clean Si(001)-2×1, reaction GeH3SiH3(g) → GeH2SiH3* + H* (dissociative adsorption) at the two atoms of one dimer (bare Si and bare Si), 2.36 nm² cell by r2SCAN+rVV10 -> zero-point energy correction to the activation barrier from the adsorbed state -0.02 eV, ZPE contribution to the barrier height measured from the separated reactants 0.00 eV, vibrational zero-point contribution to the adsorption energy ΔE_ads in the pre-reaction complex 0.01 eV, zero-point correction to the reaction energy (from the separated reactants to the product) 0.03 eV
amorphous SiO2 with 4.1 OH per nm², reaction O-H* + SiHCl3 → O-SiHCl2* + HCl (first ligand exchange), 1.45 nm² cell by r2SCAN+rVV10 (remark: one patch of a glass that a learned potential made) -> zero-point energy correction to the activation energy from the adsorbed state -0.03 eV, zero-point vibrational energy (ZPVE) correction to the TS energy, relative to the separated reactants -0.01 eV, change in the pre-reaction adsorption energy on including ZPE 0.02 eV, zero-point correction to ΔE_rxn, from the separated reactants to the separated products -0.12 eV